Crystal  Symmetry  Case  Method  Remark  Result
zinc-blende InAs  -  substitutional Sn on the As site (Sn$_\text{As}$), charge state -1, free-carrier scattering neglected, defect concentration 1 × 10²⁰ cm⁻³  HSE06 (partly with r2SCAN force constants) + T-matrix and Boltzmann transport  the same calculation in r2SCAN missed its lab check on dopants that give free carriers; the defect's scattering is probably a little low  ⟨τ$_{ph}$-def⁻¹⟩ at 0.5 THz (IFC perturbation only) 0.029 ns⁻¹; ⟨τ$_{ph}$-def⁻¹⟩ at 1 THz (IFC perturbation only) 0.92 ns⁻¹; ⟨τ$_{ph}$-def⁻¹⟩ at 1.5 THz (IFC perturbation only) 43 ns⁻¹; ⟨τ$_{ph}$-def⁻¹⟩ at 2 THz (IFC perturbation only) 28 ns⁻¹
amorphous SiO2 with 4.1 OH per nm²  -  etch step (*O)2SiF2 + PF5(g) → (*O)SiF3 + *OPF4 (PF5 breaking the Si-O back bond; once the site has reacted with 1 HF), at the Si that starts bonded to F at 1.57, F at 1.58, O at 1.59 and O at 1.61 Å, whose 1.59 Å bond breaks, 1.45 nm² cell  r2SCAN+rVV10  one patch of a glass that a learned potential made; one site of one small amorphous model; the surface is metastable, as it has a lower form; so low a frequency is only rough  lower-bound value of the transition structure's imaginary frequency 69 cm-1
Sr-Zr co-doped wurtzite AlN with 4.17% Sr and 4.17% Zr on the cation sites  -  0 GPa, Al$_{44}$Sr$_2$Zr$_2$N$_{48}$ quasirandom supercell, single configuration  HSE06 hybrid DFT  this method missed its lab check  theoretical E$_g$ (counting any defect levels) 4.49 eV
gaseous ZnMe(OSiH3)  -  name: methyl(siloxo)zinc  CCSD(T)//ωB97X-D3(BJ)  not checked against measurements  IE_v 10.57 eV; adiabatic ionisation potential (AIP) 10.02 eV; EA (adiabatic) 0.06 eV; vertical electron detachment energy of the anion 1.11 eV
clean molybdenum (110) surface  -  reaction Mo(PhEt)2 → C16H19Mo* + H* (by C-H scission; Mo(PhEt)2 = bis(ethylbenzene)molybdenum) at a full inhibitor layer of acetic acid (bound by AcOH → C2H3O* + O* + ½ H2; 3.9 per nm²), simulation cell cross-section 1.54 nm²  optB88-vdW//r2SCAN+rVV10  not checked against measurements  E$_{TS}$ relative to the separated reactants 1.38 eV; change in transition-state energy due to the inhibitor (inhibited − uninhibited, most favorable site on each) 4.24 eV; energy of the adsorbed products relative to the separated reactants 0.71 eV
gas-phase dissociation ZrCp(NH2) → Zr(NH2) + Cp  -  -  r2SCAN-D4//ωB97X-D3(BJ)  not checked against measurements; a ground state's spin is unsure  bond dissociation energy D_0 4.56 eV
Al$_2$Cu  I4/mcm  (001)-oriented surface, outer planes as cut: Al4/Cu2/Al4/Cu2 at depths of 0.0/1.2/2.4/3.7 Å, axes: 6.0 × 6.0 × 4.9 Å  RPBE//rev-vdW-DF2  not checked against measurements  work function φ 3.83 eV
Ta  Im-3m  large island of monatomic height on the (110) surface, reconstruction neglected, 2D equilibrium crystal shape at 0 K from ledges along [1-10], [1-11] and [001]  DFT (PBEsol)  the same calculation in r2SCAN+rVV10 missed its lab check  island width ratio w$_{max}$/w$_{min}$ 1.38; L$_{step}$/L$_{total}$ for island edges along [1-10] 12 %; L$_{step}$/L$_{total}$ for island edges along [1-11] 46 %; L$_{step}$/L$_{total}$ for island edges along [001] 41 %
HfO2/SiO2 on Si(001) (model 2)  -  Si dangling bond (backed by three Si) (charge -1; 0.3 Å into the Si from the Si/SiO2 interface at the channel's lower face; nearest its centre are Si at 0.0 Å, Si at 2.4 Å and Si at 2.4 Å) in a stack  PBEsol on HSE06 geometries  atoms' shifts narrowly missed their lab check; one small model of the interface  initial-state Si 2p binding energy shift due to the defect, for a single atom 4.2 Å from the defect centre -0.29 eV
Ni$_2$YGe$_2$  I4/mmm  monocrystalline with (100) top facet, current flow along [010], zero surface specularity  r2SCAN + a Boltzmann size-effect model  not checked against measurements; its bulk resistivity comes from a calculation that missed its lab check  electrical resistivity as a 5 nm thin film at 295 K 42.6 uOhm cm; electrical resistivity as a 10 nm thin film at 295 K 35.7 uOhm cm; electrical resistivity as a 20 nm thin film at 295 K 32.1 uOhm cm
gas-phase reaction B(iBu)Cl2 → BHCl2 + Me2C=CH2  -  -  CCSD(T)//PBE0-D3(BJ)  not checked against measurements  298 K reaction enthalpy 122.2 kJ mol⁻¹
amorphous In-Zn oxide (In:Zn = 1:1)  -  In atom (bonded to 5 O; to 6 O without the defect; 2.69 Å from the defect) at an O vacancy holding one H (charge +1; as H on metal; the missing O was bonded to 3 In and 1 Zn; nearest metals Zn at 1.9 Å, In at 2.2 Å, In at 2.6 Å, In at 2.7 Å and Zn at 2.7 Å)  r2SCAN meta-GGA  such values missed their lab check, which had only other elements; a learned potential made the glass; the sign means little, as η is near 1  QCC C_Q for In-115 207 MHz; electric-field-gradient (EFG) asymmetry η 0.94